Computed values

Formula	Space group	Case	Method	Remark	Result
short-circuited W(110)/Pca2_1-Hf0.5Zr0.5O2(001)/W(110) heterostructure	-	8 cation planes thick, ordered alloy, bcc W strained to fit the film, abrupt single-domain model, polarization counted from cubic fluorite, with 1 O removed for each outermost cation at its top interface, polarized away from the top interface	PBEsol on r2SCAN+rVV10 geometries	not checked against measurements	shift in the top-electrode electron injection barrier, referenced to the stoichiometric interface -0.11 eV
In–O bond cleavage in In(OH)2(H2O)-OIn(OH)2(H2O) (In2O3 cluster model) by acetic acid in aqueous solution	-	3 further explicit waters, etchant at 1 mol/L, an alternative to the lowest path found, a path on which the metal first binds the new group	r2SCAN-D4/SMD//B3LYP-D4	this method missed its lab check; the metal has fewer neighbors than in many solids, so may react far more easily than its film; the metal may hold too few waters; ωB97M-V's barriers on metals are below measured ones; forms with a further bridge, which can be much lower, were left out	Gibbs free energy barrier at 25 °C (largest rise from the reactants or any preceding minimum) 47.2 kJ/mol
elementary step cyclo[CH(SiH2)CHCHCHCH]* → cyclo[CH(SiH)CHCHCHCH]* + H* on the Co/Si-terminated CoSi2(110) surface	-	-	rev-vdW-DF2	not checked against measurements	energy change of the surface reaction, each species adsorbed on its own 0.05 eV
adsorbed AlH(CH2CHCH2) on Al/Ni-terminated NiAl(110)	-	-	r2SCAN+rVV10//rev-vdW-DF2	the same calculation in rev-vdW-DF2 missed its lab check	ΔE_f (vs. Al(s), CH4(g), H2(g)) 2.26 eV
gaseous Si(NH2)2	-	name: diamidosilicon	ωB97M-V//ωB97X-D3(BJ)	-	cation relaxation energy (E_relaxed − E_neutral geometry) -0.55 eV
NH2/H-terminated AlN(10-10) (one NH2 on each top-layer Al, one H on each top-layer N)	-	Cl atom (bonded to Hf; one of 4 alike) of intact adsorbed HfCl4, coverage 1.08 per nm²	r2SCAN+rVV10	-	d_Cl-Hf 2.36 angstrom; height along the surface normal, measured from the adsorbate-free slab's topmost heavy atom 3.2 angstrom
near-interface regular In–O bond, a-HfO2 on a-In2O3	-	0.5 Å into the amorphous In2O3 from interface 1, total charge 0, reaction: among the atoms of In-O + H2, a step that breaks In-O, In-O, In-O, In-O, In-O, In-O and H-H and forms In-O, In-O, In-O, In-H, In-H, In-O, In-O, In-O and O-H	HISS	one path at one site in one model; may include a change elsewhere in the stack; not checked against measurements	reaction energy -0.94 eV
H_i in low-density a-InGaZnO4 (ρ = 4.75 g/cm³)	-	charge -1, as a hydroxyl whose O is bonded to Ga at 1.98 Å, In at 2.32 Å, with the next O 3.14 Å from H	r²SCAN	a learned potential made the glass; this method's wavenumbers just missed their lab check	harmonic ν(O-H) 3804 cm⁻¹; interatomic distance of the O–H bond 0.962 angstrom; Bader charge of the hydrogen atom 0.55 e
an O vacancy with added F near the interface of amorphous SiO2 on amorphous InGaZnO4 (model 2)	-	5.7 Å into the amorphous SiO2 from interface 2	HSE06	one site in one model; one charge is only metastable; this method missed its lab check	thermodynamic transition level ε(+1/0) relative to the valence band maximum of amorphous InGaZnO4 3.85 eV; thermodynamic transition level ε(+1/-1) relative to the valence band maximum of amorphous InGaZnO4 3.76 eV; thermodynamic transition level ε(0/-1) relative to the valence band maximum of amorphous InGaZnO4 3.68 eV
beta-silicon nitride	-	magnesium-silicon pair (Mg_Si–Si_N), charge +3, C1 but nearly Cs symmetry, local vibrational mode: the highest of 2, mainly a stretch of N-Si	PBEsol at r2SCAN's lattice	may depend on the cell's size and k-points; may lie within the host's longitudinal optical band	vibrational frequency in the harmonic approximation 1124 cm⁻¹
trigonal Pt2Al3	P-3m1	off-center Cl on Al's site, the 1a Al site	RPBE	not checked against measurements	relative formation energy of Cl (most stable site = 0) under extreme Pt-rich conditions, at which a native defect forms at no energy cost 0.31 eV; relative formation energy of Cl (most stable site = 0) under extreme Al-rich conditions, at which a native defect forms at no energy cost 3.66 eV; defect formation energy relative to the lowest-energy Cl site, with chemical potentials halfway between their extremes 1.71 eV
ytterbium-doped HfO2, antipolar orthorhombic phase (Pbca), 18.8% of cation sites doped, 4.69% of oxygen sites vacant as compensation	-	stress-free, one quasi-random Hf26Yb6O61 cell	r²SCAN	not checked against measurements; the antipolar phase is strongly distorted	minimum pseudocubic lattice parameter 5.078 angstrom; intermediate-length cell edge in the pseudocubic setting 5.123 angstrom; longest pseudocubic axis 5.207 angstrom
chlorinated m-HfO2(-111) with 9.2 Cl/nm²	-	reaction Hf* + 4 Cl* + 4 HBr(g) → Hf vacancy + HfBr4(g) + 4 HCl(g) at a top Hf atom (originally bonded to 4 O and 3 Cl), 1.31 nm² cell	r2SCAN+rVV10	this method missed its lab check on which materials etch; includes the strain of a crowded layer; may include a rearrangement of the surface	overall reaction energy, normalised to the number of atoms removed 1.51 eV
N occupying the oxygen site in amorphous 10:1:1 In-Ga-Zn oxide	-	at an O site originally bonded to In at 2.09 Å, In at 2.15 Å, In at 2.26 Å, In at 2.42 Å	HISS	a learned potential made the glass; not checked against measurements, and a related check on crystals missed; one site in one model; includes a lasting rearrangement of the glass	(1+/1-) defect level below the bottom of the conduction band 0.70 eV; (1+/1-) defect level above the top of the valence band 2.29 eV
pair of neutral H and La atoms in vacuum	-	lowest electronic state found, relative to the separate atoms	scalar-relativistic ωB97M-V	not checked against measurements	potential energy of interaction with the atoms 0.25 Å apart 746.0 eV; potential energy of interaction with the atoms 0.3 Å apart 499.2 eV; potential energy of interaction with the atoms 0.35 Å apart 348.0 eV; potential energy of interaction with the atoms 0.4 Å apart 252.2 eV; potential energy of interaction with the atoms 0.45 Å apart 188.8 eV; potential energy of interaction with the atoms 0.5 Å apart 144.6 eV
7 atomic planes of B1 TaN(111), N-terminated, between MnP-type NiSi(010) electrodes	-	listed from the bottom up, matched at 3:10:3 surface cells, strained by up to 2.3%, each crystal's close-packed rows turned from the last one's by 7° then 7°	r²SCAN	an idealized interface; a layer is distorted or partly rebuilt	NiSi/TaN interfacial spacing (NiSi underneath) 1.87 angstrom; shortest Si–N interatomic distance at the lower NiSi/TaN interface 1.80 angstrom; shortest Si–Ta interatomic distance at the lower NiSi/TaN interface 2.46 angstrom; shortest Ni–N interatomic distance at the lower NiSi/TaN interface 1.95 angstrom; shortest Ni–Ta interatomic distance at the lower NiSi/TaN interface 2.65 angstrom
Cl abstraction from adsorbed SiCl3OC(CH3)(CHC(CH3)(O)), giving SiCl2OC(CH3)(CHC(CH3)(O))* + Cl*, on Ni/Si-terminated NiSi(111)	-	-	harmonic transition-state theory on optB88-vdW//rev-vdW-DF2	the same calculation in rev-vdW-DF2 missed its lab check on barriers; the surface itself rearranges; the saddle is mainly another motion than the bond's breaking	log10 of the backward rate constant in site⁻¹ s⁻¹ at 300 °C and unit coverages -8.6
bare Mo(110)	-	reaction HexSH → C6H13S* + H* (by S-H scission; HexSH = hexanethiol), 1.12 nm² cell, gas at 10 Pa	transition-state theory on rev-vdW-DF2//r2SCAN+rVV10	this method missed its lab check on sticking probabilities; an upper limit; no saddle was found	common logarithm of the net per-site reaction rate in s⁻¹ at 150 °C, competition from other reactions ignored 4.4; common logarithm of the net per-site reaction rate in s⁻¹ at 250 °C, competition from other reactions ignored 4.3; common logarithm of the net per-site reaction rate in s⁻¹ at 350 °C, competition from other reactions ignored 4.3; common logarithm of the net per-site reaction rate in s⁻¹ at 450 °C, competition from other reactions ignored 4.3
polar orthorhombic ZrO2 (space group 29) with cation-site Bi at 18.8% and compensating O vacancies on 4.69% of the O sublattice	-	stress-free, one quasi-random Zr26Bi6O61 cell	LDA	a more distorted form of the stress-free polar phase is lower	mean strain-clamped static permittivity, electronic plus ionic 28.5; ε_a at fixed strain (static, long axis) 25.1; ε_22^S (static) 28.6; static dielectric constant parallel to the polarization axis c at constant strain 31.9
α-cristobalite SiO2 cut along the (101) plane and hydroxylated to 4.9 Q³ Si–OH groups per nm²	-	etch step (*O)3SiH + HF(g) → (*O)3SiF + H2(g) (HF replacing H), 1.63 nm² cell	transition-state theory on HSE06-D3(BJ)//r2SCAN+rVV10 with a ωB97M-V cluster correction	r2SCAN+rVV10 missed its lab check on barriers	log10 reaction rate (s⁻¹ per free site, from gas, 1 Torr, 250 °C) -9.2; log10 reaction rate (s⁻¹ per free site, from gas, 1 Torr, 600 °C) -4.3; log base 10 of the per-second reaction rate constant of the adsorbed species at 25 °C -18.5; log base 10 of the per-second reaction rate constant of the adsorbed species at 250 °C -5.2; log base 10 of the per-second reaction rate constant of the adsorbed species at 600 °C 1.9
lone Ir adatom on a suspended 1H-MoS2 sheet, one layer thick, strained 4% in biaxial tension, with two nearest S vacancies on opposite surfaces	-	at the transition state for passing through	r2SCAN+rVV10	-	distance from the sheet's mid-plane 0.00 angstrom; Q_B(Ir) -0.74 e; Hirshfeld magnetic moment of Ir 0.09 μB; net spin magnetization 1 μB; shortest Ir-Mo distance 2.32 angstrom; structural deformation energy of the sheet 1.73 eV
H loss from PH2* to give PH* and H* on the Si-terminated (10-11) facet of hexagonal-phase MoSi2	-	-	rev-vdW-DF2	the saddle is mainly another motion than the bond's breaking	stretched P-H bond length in the TS geometry (bond breaking) 1.53 angstrom; abs(ν_imag) at the TS, rigid slab 128 cm⁻¹; q_Bader(ads) at the TS -0.51 e; zero-point energy correction to the forward activation energy -0.07 eV
amorphous In-Zn oxide (In:Zn = 5:1)	-	In atom (with a share of the trapped electrons; neighbours O at 2.15, 2.17, 2.24, 2.24 and 2.62 Å; nearest metal In at 2.76 Å; 2.96 Å from the defect) at interstitial H (charge -1; as a hydroxyl; nearest metals In at 2.5 Å, In at 2.6 Å, In at 2.6 Å, In at 2.7 Å and In at 3.0 Å)	LAK on r2SCAN geometries	such values missed their lab check, which had only other elements; a learned potential made the glass; it may ionize in a larger cell; metals trap two of the electrons, and in HSE06 such forms are almost never as stable as charge +1; includes a lasting rearrangement of the glass	¹¹⁵In quadrupolar coupling constant C_Q 278 MHz; quadrupolar asymmetry 0.57
unsupported (001) nanosheet comprising 2 cationic layers of t-Hf0.5Zr0.5O2 (P42/nmc)	-	indexed on a 3.6 × 3.6 × 5.2 Å cell, Hf and Zr in alternate planes, bare, held to its symmetry	r2SCAN+rVV10	not checked against measurements; keeps its phase only while its symmetry is held	layer-averaged bond length for cation layer 1 (layer 1 outermost, both faces averaged) 2.028 angstrom